formula & case & theory & remark & result \\
\hline
gaseous Cr(CO)6 & name: hexacarbonylchromium & G0W0@ωB97X-D3(BJ)//ωB97X-D3(BJ) & not checked against measurements & binding energy of the occupied level numbered 7 from the HOMO, degenerate sets counted once 19.0 eV; binding energy of the occupied level numbered 8 from the HOMO, degenerate sets counted once 19.9 eV; binding energy of the occupied level numbered 9 from the HOMO, degenerate sets counted once 34.9 eV \\
gaseous Mo(NtBu)Me2 & name: (tert-butylimido)dimethylmolybdenum & G0W0@ωB97X-D3(BJ)//ωB97X-D3(BJ) & not checked against measurements & binding energy of the occupied level numbered 7 from the HOMO, degenerate sets counted once 10.4 eV; binding energy of the occupied level numbered 8 from the HOMO, degenerate sets counted once 10.6 eV; binding energy of the occupied level numbered 9 from the HOMO, degenerate sets counted once 12.4 eV; binding energy of the occupied level numbered 10 from the HOMO, degenerate sets counted once 12.6 eV; binding energy of the occupied level numbered 11 from the HOMO, degenerate sets counted once 13.3 eV; binding energy of the occupied level numbered 12 from the HOMO, degenerate sets counted once 13.4 eV \\
gaseous Hf(OiPr) & name: isopropoxohafnium & G0W0@ωB97X-D3(BJ)//ωB97X-D3(BJ) & not checked against measurements & binding energy of the occupied level numbered 7 from the HOMO, degenerate sets counted once 14.1 eV; binding energy of the occupied level numbered 8 from the HOMO, degenerate sets counted once 15.1 eV; binding energy of the occupied level numbered 9 from the HOMO, degenerate sets counted once 15.7 eV; binding energy of the occupied level numbered 10 from the HOMO, degenerate sets counted once 16.6 eV; binding energy of the occupied level numbered 11 from the HOMO, degenerate sets counted once 19.6 eV; binding energy of the occupied level numbered 12 from the HOMO, degenerate sets counted once 22.7 eV \\
gaseous Pt(MeCp)HMe2 & name: hydridodimethyl(methylcyclopentadienyl)platinum & G0W0@ωB97X-D3(BJ)//ωB97X-D3(BJ) & not checked against measurements & binding energy of the occupied level numbered 7 from the HOMO, degenerate sets counted once 12.5 eV; binding energy of the occupied level numbered 8 from the HOMO, degenerate sets counted once 12.7 eV; binding energy of the occupied level numbered 9 from the HOMO, degenerate sets counted once 13.2 eV; binding energy of the occupied level numbered 10 from the HOMO, degenerate sets counted once 13.8 eV; binding energy of the occupied level numbered 11 from the HOMO, degenerate sets counted once 13.9 eV; binding energy of the occupied level numbered 12 from the HOMO, degenerate sets counted once 14.1 eV \\
gaseous GeH(OH)2 & name: hydridodihydroxogermanium & G0W0@ωB97X-D3(BJ)//ωB97X-D3(BJ) & not checked against measurements & binding energy of the occupied level numbered 7 from the HOMO, degenerate sets counted once 13.2 eV; binding energy of the occupied level numbered 8 from the HOMO, degenerate sets counted once 13.7 eV; binding energy of the occupied level numbered 9 from the HOMO, degenerate sets counted once 14.8 eV; binding energy of the occupied level numbered 10 from the HOMO, degenerate sets counted once 15.3 eV; binding energy of the occupied level numbered 11 from the HOMO, degenerate sets counted once 17.0 eV; binding energy of the occupied level numbered 12 from the HOMO, degenerate sets counted once 18.9 eV \\
gaseous CHFBr & name: bromofluoromethyl radical & G0W0@ωB97X-D3(BJ)//ωB97X-D3(BJ) & not checked against measurements & binding energy of the occupied level numbered 7 from the HOMO, degenerate sets counted once 17.3 eV; binding energy of the occupied level numbered 8 from the HOMO, degenerate sets counted once 17.6 eV; binding energy of the occupied level numbered 9 from the HOMO, degenerate sets counted once 18.6 eV; binding energy of the occupied level numbered 10 from the HOMO, degenerate sets counted once 21.8 eV; binding energy of the occupied level numbered 11 from the HOMO, degenerate sets counted once 22.4 eV; binding energy of the occupied level numbered 12 from the HOMO, degenerate sets counted once 26.1 eV \\
gaseous BMe(NMe2) & name: (dimethylamido)(methyl)boron & G0W0@ωB97X-D3(BJ)//ωB97X-D3(BJ) & not checked against measurements & binding energy of the occupied level numbered 7 from the HOMO, degenerate sets counted once 14.1 eV; binding energy of the occupied level numbered 8 from the HOMO, degenerate sets counted once 14.1 eV; binding energy of the occupied level numbered 9 from the HOMO, degenerate sets counted once 14.4 eV; binding energy of the occupied level numbered 10 from the HOMO, degenerate sets counted once 15.7 eV; binding energy of the occupied level numbered 11 from the HOMO, degenerate sets counted once 16.0 eV; binding energy of the occupied level numbered 12 from the HOMO, degenerate sets counted once 17.1 eV \\
gaseous Me2S & name: dimethyl sulfide & G0W0@ωB97X-D3(BJ)//ωB97X-D3(BJ) & - & binding energy of the occupied level numbered 7 from the HOMO, degenerate sets counted once 19.6 eV \\
gaseous LaF2 & name: lanthanum difluoride & G0W0@ωB97X-D3(BJ)//ωB97X-D3(BJ) & not checked against measurements & binding energy of the occupied level numbered 7 from the HOMO, degenerate sets counted once 26.6 eV; binding energy of the occupied level numbered 8 from the HOMO, degenerate sets counted once 34.6 eV \\
gaseous BMeBr2 & name: dibromo(methyl)borane & G0W0@ωB97X-D3(BJ)//ωB97X-D3(BJ) & - & binding energy of the occupied level numbered 7 from the HOMO, degenerate sets counted once 14.9 eV; binding energy of the occupied level numbered 8 from the HOMO, degenerate sets counted once 15.3 eV; binding energy of the occupied level numbered 9 from the HOMO, degenerate sets counted once 16.4 eV \\
gaseous W(NtBu)2 & name: bis(tert-butylimido)tungsten & G0W0@ωB97X-D3(BJ)//ωB97X-D3(BJ) & not checked against measurements; spin-contaminated & binding energy of the occupied level numbered 7 from the HOMO, degenerate sets counted once 12.6 eV; binding energy of the occupied level numbered 8 from the HOMO, degenerate sets counted once 12.9 eV; binding energy of the occupied level numbered 9 from the HOMO, degenerate sets counted once 13.1 eV; binding energy of the occupied level numbered 10 from the HOMO, degenerate sets counted once 13.9 eV; binding energy of the occupied level numbered 11 from the HOMO, degenerate sets counted once 15.1 eV; binding energy of the occupied level numbered 12 from the HOMO, degenerate sets counted once 15.3 eV \\
gaseous SbF4 & name: antimony tetrafluoride & G0W0@ωB97X-D3(BJ)//ωB97X-D3(BJ) & not checked against measurements & binding energy of the occupied level numbered 7 from the HOMO, degenerate sets counted once 18.1 eV; binding energy of the occupied level numbered 8 from the HOMO, degenerate sets counted once 20.7 eV; binding energy of the occupied level numbered 9 from the HOMO, degenerate sets counted once 21.3 eV; binding energy of the occupied level numbered 10 from the HOMO, degenerate sets counted once 36.4 eV; binding energy of the occupied level numbered 11 from the HOMO, degenerate sets counted once 37.3 eV; binding energy of the occupied level numbered 12 from the HOMO, degenerate sets counted once 37.9 eV \\
gaseous Cu(thd) & name: (2,2,6,6-tetramethyl-3,5-heptanedionato)copper & G0W0@ωB97X-D3(BJ)//ωB97X-D3(BJ) & not checked against measurements & binding energy of the occupied level numbered 7 from the HOMO, degenerate sets counted once 10.7 eV; binding energy of the occupied level numbered 8 from the HOMO, degenerate sets counted once 11.6 eV; binding energy of the occupied level numbered 9 from the HOMO, degenerate sets counted once 11.7 eV; binding energy of the occupied level numbered 10 from the HOMO, degenerate sets counted once 12.6 eV; binding energy of the occupied level numbered 11 from the HOMO, degenerate sets counted once 12.7 eV; binding energy of the occupied level numbered 12 from the HOMO, degenerate sets counted once 13.0 eV \\
gaseous TaCl3(OMe) & name: trichloro(methoxo)tantalum & G0W0@ωB97X-D3(BJ)//ωB97X-D3(BJ) & not checked against measurements & binding energy of the occupied level numbered 7 from the HOMO, degenerate sets counted once 12.4 eV; binding energy of the occupied level numbered 8 from the HOMO, degenerate sets counted once 12.6 eV; binding energy of the occupied level numbered 9 from the HOMO, degenerate sets counted once 12.8 eV; binding energy of the occupied level numbered 10 from the HOMO, degenerate sets counted once 13.0 eV; binding energy of the occupied level numbered 11 from the HOMO, degenerate sets counted once 13.3 eV; binding energy of the occupied level numbered 12 from the HOMO, degenerate sets counted once 13.9 eV \\
gaseous IrO2H & name: hydridodioxoiridium & G0W0@ωB97X-D3(BJ)//ωB97X-D3(BJ) & not checked against measurements & binding energy of the occupied level numbered 7 from the HOMO, degenerate sets counted once 15.8 eV; binding energy of the occupied level numbered 8 from the HOMO, degenerate sets counted once 16.3 eV; binding energy of the occupied level numbered 9 from the HOMO, degenerate sets counted once 17.0 eV; binding energy of the occupied level numbered 10 from the HOMO, degenerate sets counted once 29.3 eV; binding energy of the occupied level numbered 11 from the HOMO, degenerate sets counted once 31.2 eV \\
gaseous AlH(NEt2) & name: (diethylamido)hydridoaluminium & G0W0@ωB97X-D3(BJ)//ωB97X-D3(BJ) & not checked against measurements & binding energy of the occupied level numbered 7 from the HOMO, degenerate sets counted once 12.8 eV; binding energy of the occupied level numbered 8 from the HOMO, degenerate sets counted once 13.1 eV; binding energy of the occupied level numbered 9 from the HOMO, degenerate sets counted once 13.6 eV; binding energy of the occupied level numbered 10 from the HOMO, degenerate sets counted once 13.9 eV; binding energy of the occupied level numbered 11 from the HOMO, degenerate sets counted once 14.5 eV; binding energy of the occupied level numbered 12 from the HOMO, degenerate sets counted once 15.6 eV \\
gaseous Pt(CO)3(py) & name: tricarbonyl(pyridine)platinum & G0W0@ωB97X-D3(BJ)//ωB97X-D3(BJ) & not checked against measurements & binding energy of the occupied level numbered 7 from the HOMO, degenerate sets counted once 13.6 eV; binding energy of the occupied level numbered 8 from the HOMO, degenerate sets counted once 14.3 eV; binding energy of the occupied level numbered 9 from the HOMO, degenerate sets counted once 14.8 eV; binding energy of the occupied level numbered 10 from the HOMO, degenerate sets counted once 15.3 eV; binding energy of the occupied level numbered 11 from the HOMO, degenerate sets counted once 15.4 eV; binding energy of the occupied level numbered 12 from the HOMO, degenerate sets counted once 15.4 eV \\
gaseous SiMe3 & name: trimethylsilyl radical & G0W0@ωB97X-D3(BJ)//ωB97X-D3(BJ) & not checked against measurements & binding energy of the occupied level numbered 7 from the HOMO, degenerate sets counted once 15.7 eV; binding energy of the occupied level numbered 8 from the HOMO, degenerate sets counted once 22.1 eV; binding energy of the occupied level numbered 9 from the HOMO, degenerate sets counted once 22.9 eV \\
gaseous GeF4(OMe2) & name: (dimethyl ether)tetrafluorogermanium & G0W0@ωB97X-D3(BJ)//ωB97X-D3(BJ) & - & binding energy of the occupied level numbered 7 from the HOMO, degenerate sets counted once 15.6 eV; binding energy of the occupied level numbered 8 from the HOMO, degenerate sets counted once 15.9 eV; binding energy of the occupied level numbered 9 from the HOMO, degenerate sets counted once 16.3 eV; binding energy of the occupied level numbered 10 from the HOMO, degenerate sets counted once 17.3 eV; binding energy of the occupied level numbered 11 from the HOMO, degenerate sets counted once 17.8 eV; binding energy of the occupied level numbered 12 from the HOMO, degenerate sets counted once 17.8 eV \\
gaseous BMe2(CH2Ph) & name: (benzyl)dimethylborane & G0W0@ωB97X-D3(BJ)//ωB97X-D3(BJ) & - & binding energy of the occupied level numbered 7 from the HOMO, degenerate sets counted once 13.4 eV; binding energy of the occupied level numbered 8 from the HOMO, degenerate sets counted once 13.5 eV; binding energy of the occupied level numbered 9 from the HOMO, degenerate sets counted once 14.2 eV; binding energy of the occupied level numbered 10 from the HOMO, degenerate sets counted once 14.3 eV; binding energy of the occupied level numbered 11 from the HOMO, degenerate sets counted once 14.6 eV; binding energy of the occupied level numbered 12 from the HOMO, degenerate sets counted once 15.2 eV \\
gaseous MoOCl(OMe) & name: chloro(methoxo)oxomolybdenum & G0W0@ωB97X-D3(BJ)//ωB97X-D3(BJ) & not checked against measurements & binding energy of the occupied level numbered 7 from the HOMO, degenerate sets counted once 12.5 eV; binding energy of the occupied level numbered 8 from the HOMO, degenerate sets counted once 12.6 eV; binding energy of the occupied level numbered 9 from the HOMO, degenerate sets counted once 12.6 eV; binding energy of the occupied level numbered 10 from the HOMO, degenerate sets counted once 13.6 eV; binding energy of the occupied level numbered 11 from the HOMO, degenerate sets counted once 14.1 eV; binding energy of the occupied level numbered 12 from the HOMO, degenerate sets counted once 16.2 eV \\
gaseous CrO3 & name: chromium trioxide & G0W0@ωB97X-D3(BJ)//ωB97X-D3(BJ) & not checked against measurements & binding energy of the occupied level numbered 7 from the HOMO, degenerate sets counted once 29.8 eV \\
gaseous CHF2Cl & name: chlorodifluoromethane & G0W0@ωB97X-D3(BJ)//ωB97X-D3(BJ) & - & binding energy of the occupied level numbered 7 from the HOMO, degenerate sets counted once 18.8 eV; binding energy of the occupied level numbered 8 from the HOMO, degenerate sets counted once 19.9 eV \\
gaseous La(NMe2)3 & name: tris(dimethylamido)lanthanum & G0W0@ωB97X-D3(BJ)//ωB97X-D3(BJ) & not checked against measurements & binding energy of the occupied level numbered 7 from the HOMO, degenerate sets counted once 13.3 eV; binding energy of the occupied level numbered 8 from the HOMO, degenerate sets counted once 14.5 eV; binding energy of the occupied level numbered 9 from the HOMO, degenerate sets counted once 14.9 eV; binding energy of the occupied level numbered 10 from the HOMO, degenerate sets counted once 15.5 eV; binding energy of the occupied level numbered 11 from the HOMO, degenerate sets counted once 19.2 eV; binding energy of the occupied level numbered 12 from the HOMO, degenerate sets counted once 22.3 eV \\